Calculated properties

crystal  symmetry  case  method  remark  result
AlAs  F-43m  compression ∥ [110], all other σ_ij = 0  DFT (r2SCAN)  past the first instability in r2SCAN  lateral strain ε_lat parallel to [001] at 14% axial shortening 5.7 %; lateral strain ε_lat parallel to [001] at 16% axial shortening 6.0 %; lateral strain ε_lat parallel to [001] at 18% axial shortening 5.9 %; lateral strain ε_lat parallel to [001] at 19% axial shortening 5.5 %; lateral strain ε_lat parallel to [001] at 20% axial shortening 5.2 %
TaKO3  Pm-3m  cubic perovskite, uniaxial tensile stress along [100], all other stress components zero  DFT (r2SCAN)  past the first instability in r2SCAN  [010] lateral strain at a longitudinal tensile strain of 15% -1.7 %; [010] lateral strain at a longitudinal tensile strain of 17.5% -1.9 %; [010] lateral strain at a longitudinal tensile strain of 20% -2.1 %; [010] lateral strain at a longitudinal tensile strain of 22.5% -2.2 %; [010] lateral strain at a longitudinal tensile strain of 25% -2.4 %; [010] lateral strain at a longitudinal tensile strain of 27.5% -2.5 %
V  Im-3m  tensile axis ∥ [111], all other σ_ij = 0  DFT (r2SCAN)  -  [1-10] lateral strain at a longitudinal tensile strain of 1% -0.5 %; [1-10] lateral strain at a longitudinal tensile strain of 2.5% -1.1 %; [1-10] lateral strain at a longitudinal tensile strain of 5% -2.1 %; [1-10] lateral strain at a longitudinal tensile strain of 5.6% -2.4 %; [1-10] lateral strain at a longitudinal tensile strain of 6.2% -2.7 %; [1-10] lateral strain at a longitudinal tensile strain of 6.9% -3.0 %
Os  P63/mmc  tensile axis ∥ [2-1-10], all other σ_ij = 0  DFT (r2SCAN)  -  lateral strain normal to both the tensile axis and [0001] at 13.8% elongation -3.7 %; lateral strain normal to both the tensile axis and [0001] at 15% elongation -4.1 %
ZrN  Fm-3m  [111] tensile test at a constant confining pressure of 4 GPa, other stresses relaxed, stress and strain measured from the hydrostatically compressed state  DFT (r2SCAN)  -  [1-10] lateral strain at a longitudinal tensile strain of 1% -0.3 %; [1-10] lateral strain at a longitudinal tensile strain of 2.5% -0.7 %; [1-10] lateral strain at a longitudinal tensile strain of 5% -1.4 %; [1-10] lateral strain at a longitudinal tensile strain of 7.5% -2.0 %; [1-10] lateral strain at a longitudinal tensile strain of 10% -2.5 %; [1-10] lateral strain at a longitudinal tensile strain of 12.5% -3.0 %
WS2  P63/mmc  2H polytype, in tension along [10-10], other stresses relaxed  r2SCAN+rVV10  -  lateral strain normal to both the tensile axis and [-12-10] at 1% elongation -0.1 %; lateral strain normal to both the tensile axis and [-12-10] at 2.5% elongation -0.4 %; lateral strain normal to both the tensile axis and [-12-10] at 5% elongation -0.8 %; lateral strain normal to both the tensile axis and [-12-10] at 7.5% elongation -1.3 %; lateral strain normal to both the tensile axis and [-12-10] at 10% elongation -1.7 %; lateral strain normal to both the tensile axis and [-12-10] at 12.5% elongation -2.1 %
Mo  Im-3m  ordered substitutional alloy with Ca occupying 1/16 of the Mo sites, charge-neutral Mo15Ca cell with Pm-3m symmetry, uniaxial tensile loading along [100], all other stress components relaxed to zero  DFT (r2SCAN)  -  lateral strain normal to both the tensile axis and [010] at 15% elongation -4.0 %
Al3Ni2  P-3m1  Ni2Al3-type (D5₁₃), [2-1-10] uniaxial-stress tension  DFT (r2SCAN)  past the first instability in r2SCAN  [01-10] lateral strain at a longitudinal tensile strain of 17.5% -2.9 %; [01-10] lateral strain at a longitudinal tensile strain of 20% -3.2 %; [01-10] lateral strain at a longitudinal tensile strain of 22.5% -3.5 %; [01-10] lateral strain at a longitudinal tensile strain of 25% -3.7 %; [01-10] lateral strain at a longitudinal tensile strain of 27.5% -3.9 %
TiN  Fm-3m  ordered alloy with Si on 1 of 8 N sites, neutral Ti8N7Si cell of symmetry Fm-3m, in tension along [100], other stresses relaxed  DFT (r2SCAN)  -  lateral strain normal to both the tensile axis and [010] at 15% elongation -2.2 %; lateral strain normal to both the tensile axis and [010] at 17.5% elongation -2.5 %; lateral strain normal to both the tensile axis and [010] at 20% elongation -2.7 %
AlRh  Pm-3m  tensile axis ∥ [100], all other σ_ij = 0  DFT (r2SCAN)  -  [010] lateral strain at a longitudinal tensile strain of 1% -0.3 %; [010] lateral strain at a longitudinal tensile strain of 2.5% -0.8 %; [010] lateral strain at a longitudinal tensile strain of 5% -1.7 %; [010] lateral strain at a longitudinal tensile strain of 7.5% -2.5 %; [010] lateral strain at a longitudinal tensile strain of 10% -3.2 %; [010] lateral strain at a longitudinal tensile strain of 12.5% -3.9 %
Zr  P63/mmc  tensile axis ∥ [2-1-10], all other σ_ij = 0  DFT (r2SCAN)  -  [0001] lateral strain at a longitudinal tensile strain of 1% -0.3 %; [0001] lateral strain at a longitudinal tensile strain of 2.5% -0.7 %; [0001] lateral strain at a longitudinal tensile strain of 3.8% -1.0 %; [0001] lateral strain at a longitudinal tensile strain of 4.4% -1.3 %; [0001] lateral strain at a longitudinal tensile strain of 5% -1.5 %; [0001] lateral strain at a longitudinal tensile strain of 5.3% -1.7 %
AlNi  Pm-3m  [100] tensile test under a steady hydrostatic tensile preload of 2 GPa, otherwise free to deform, stress and strain zeroed after preloading  DFT (r2SCAN)  -  [010] lateral strain at a longitudinal tensile strain of 1% -0.4 %; [010] lateral strain at a longitudinal tensile strain of 2.5% -1.0 %; [010] lateral strain at a longitudinal tensile strain of 5% -1.9 %; [010] lateral strain at a longitudinal tensile strain of 7.5% -2.8 %; [010] lateral strain at a longitudinal tensile strain of 10% -3.7 %; [010] lateral strain at a longitudinal tensile strain of 12.5% -4.6 %
BaF2  Fm-3m  fluorite lattice, pulled along [110], free to deform laterally and in shear  DFT (r2SCAN)  -  [001] lateral strain at a longitudinal tensile strain of 1% -0.3 %; [001] lateral strain at a longitudinal tensile strain of 2.5% -0.8 %; [001] lateral strain at a longitudinal tensile strain of 5% -1.5 %; [001] lateral strain at a longitudinal tensile strain of 7.5% -2.1 %; [001] lateral strain at a longitudinal tensile strain of 10% -2.6 %; [001] lateral strain at a longitudinal tensile strain of 12.5% -3.0 %
ZnS  F-43m  tensile axis ∥ [111], all other σ_ij = 0  DFT (r2SCAN)  -  [1-10] lateral strain at a longitudinal tensile strain of 1% -0.2 %; [1-10] lateral strain at a longitudinal tensile strain of 2.5% -0.6 %; [1-10] lateral strain at a longitudinal tensile strain of 5% -1.1 %; [1-10] lateral strain at a longitudinal tensile strain of 7.5% -1.5 %; [1-10] lateral strain at a longitudinal tensile strain of 10% -1.8 %; [1-10] lateral strain at a longitudinal tensile strain of 12.5% -2.0 %
InAs  F-43m  tensile axis ∥ [211], all other σ_ij = 0  DFT (r2SCAN)  -  [01-1] lateral strain at a longitudinal tensile strain of 1% -0.3 %; [01-1] lateral strain at a longitudinal tensile strain of 2.5% -0.9 %; [01-1] lateral strain at a longitudinal tensile strain of 5% -1.6 %; [01-1] lateral strain at a longitudinal tensile strain of 7.5% -2.2 %; [01-1] lateral strain at a longitudinal tensile strain of 10% -2.7 %; [01-1] lateral strain at a longitudinal tensile strain of 12.5% -3.1 %
ZnSe  F-43m  tensile axis ∥ [111], all other σ_ij = 0  DFT (r2SCAN)  -  [1-10] lateral strain at a longitudinal tensile strain of 1% -0.2 %; [1-10] lateral strain at a longitudinal tensile strain of 2.5% -0.6 %; [1-10] lateral strain at a longitudinal tensile strain of 5% -1.0 %; [1-10] lateral strain at a longitudinal tensile strain of 7.5% -1.5 %; [1-10] lateral strain at a longitudinal tensile strain of 10% -1.8 %; [1-10] lateral strain at a longitudinal tensile strain of 12.5% -2.0 %